Calculated properties

According to PBE, the Y-Fe-Ga compound Y3FeGa10 (Pmmm, orthorhombic) has an energy of formation of -0.45 eV/atom.